Computed values

* amorphous Ga-Zn-O with Ga:Zn = 1:5, Zn atom (neighbours O at 1.91, 1.92 and 1.95 Å; nearest metal Zn at 2.89 Å; 1.85 Å from the defect) at an O vacancy (charge +1; the missing O was bonded to 1 Ga and 2 Zn; nearest metals Ga at 1.7 Å, Zn at 1.9 Å, Zn at 2.0 Å, Ga at 3.1 Å and Zn at 3.2 Å): HSE06 on r²SCAN geometries (remark: not checked against measurements; a learned potential made the glass; the isotropic part lacks core polarization; this form is never the stable one in HSE06) isotropic part of the ⁶⁷Zn hyperfine interaction 36.4 MHz, ⁶⁷Zn hyperfine principal value (smallest in magnitude) 30.2 MHz, ⁶⁷Zn hyperfine tensor eigenvalue of second-largest magnitude 31.7 MHz, largest-magnitude principal value of the ⁶⁷Zn hyperfine tensor 47.4 MHz
* bare Cu(111), (cyclopentadienyl)tris(dimethylamido)hafnium adsorbed on a full inhibitor layer of 1,2,4-triazole (bound by triazole → C2H2N3* + ½ H2; 5.4 per nm²), less one molecule per cell,, 1.48 nm² cell: r²SCAN+rVV10 (remark: not checked against measurements; the inhibitors move aside, over an unknown barrier) ΔE_ads for the molecularly adsorbed state (negative = stable) -1.25 eV
* bare Al(111), recoil ejection of Al from the surface, kick 50° from the outward normal at a random open azimuth to the Al atom, which has 9 Al-Al bonds to the surface and is outermost, 0.83 nm² cell at 0 K: r²SCAN (remark: this method missed its lab check on differences between elements' cohesive energies) energy cost of removing a neutral aluminum atom with all atomic positions fixed 4.20 eV
* wurtzite AlN with Y on 33.3% of the cation sites, stress-free, one quasi-random Al32Y16N48 cell: r²SCAN+rVV10 volume per cation 25.06 Å³, c/a axial ratio 1.545, internal parameter u averaged over the cell 0.3930
* gaseous MoFCl4: ωB97M-V//PBE0-D3(BJ) ground-state 2S+1 2
* gas-phase reaction GeMe3(NHtBu) → GeMe3(NH2) + Me2C=CH2: CCSD(T)//PBE0-D3(BJ) (remark: not checked against measurements) 298 K reaction enthalpy 61.7 kJ/mol
* cleavage of chlorine from surface-bound SiCl2N(CH3)2, with SiClN(CH3)2 and Cl both staying adsorbed, on TaSi2(10-12) terminated by silicon: harmonic transition-state theory on r²SCAN+rVV10//rev-vdW-DF2 (remark: the same calculation in rev-vdW-DF2 missed its lab check on barriers; the barrier may be far too high, as the path may not begin at the reactant's lowest pose) decadic logarithm of the forward rate coefficient in s⁻¹ at 200 °C 5.2, decadic logarithm of the forward rate coefficient in s⁻¹ at 300 °C 6.6, decadic logarithm of the forward rate coefficient in s⁻¹ at 400 °C 7.6, log10 of the site-normalized backward rate constant in s⁻¹ at unit coverages, 300 °C 4.5
* hydroxylated monoclinic HfO2(-111), with 2.3 terminal OH and 2.3 bridging OH per nm², surface O atom (bonded to 2 Hf, and to C of the adsorbate; 0.9 Å below the adsorbate-free surface's top heavy atom) beside intact adsorbed butanal, coverage 0.76 per nm²: r²SCAN on r²SCAN+rVV10 geometries (remark: a bond of the surface opens) atoms-in-molecules (AIM) charge on O in the ground state -1.25 e, Bader charge on core-ionised O, counting the hole's positive charge -0.76 e